DFT results

crystal & case & functional & remark & result \\
\hline
Al(C$_2$H$_5$)$_2$F* dissociation into Al(C$_2$H$_5$)F* and C$_2$H$_5$* on the Al/Ni-terminated NiAl(110) surface & - & RPBE//rev-vdW-DF2 & - & activation barrier from the adsorbed reactant 0.35 eV; energy of the transition state relative to the gas-phase reactant -0.07 eV \\
aqueous cleavage of the Ge-N bond of Ge(OH)3-NHGeH3 (a cluster model of germanium oxynitride) by HF & 3 additional explicit H₂O, etchant at 1 mol L⁻¹, associative reaction path & r2SCAN-D4/SMD//B3LYP-D4 & this method missed its lab check; the change with temperature is unreliable & log10 of the Eyring rate per bond in s⁻¹ (80 °C, 1 mol/L of etchant) 6.7 \\
amorphous SiO$_2$ with 4.1 OH per 100 Å² of surface & reaction O-H* + Hf(MeCp)2Me(OMe) → O-Hf(MeCp)2(OMe)* + CH4 (Hf(MeCp)2Me(OMe) = methoxo(methyl)bis(methylcyclopentadienyl)hafnium) at a full inhibitor layer of acetic acid (bound by AcOH + OH* → C2H3O2* + H2O; 3.4 per nm²), at a gas pressure of 10 Pa, in a 1.45 nm² simulation cell & transition-state theory on optB88-vdW//r2SCAN+rVV10 & not checked against measurements; a spectator ligand has slipped on or left its metal; one patch of a glass that a learned potential made; the slab has a lower form; with estimated vibrations & log10 of the net rate per site in s⁻¹, ignoring competing reactions (150 °C) -10.6; log10 of the net rate per site in s⁻¹, ignoring competing reactions (250 °C) -9.2; log10 of the net rate per site in s⁻¹, ignoring competing reactions (350 °C) -8.3 \\
yttrium aluminum garnet (YAG) & S substituting for O, using elemental reference phases for the atomic chemical potentials & DFT-HSE06 & not checked against measurements & formation energy with Fermi level in mid gap 5.07 eV; most stable charge with Fermi level in mid gap 0.00 e; formation energy with Fermi level at valence band top (charge +4) -2.40 eV; formation energy with Fermi level at valence band top (charge +2) 1.22 eV; formation energy with Fermi level at valence band top (charge 0) 5.07 eV \\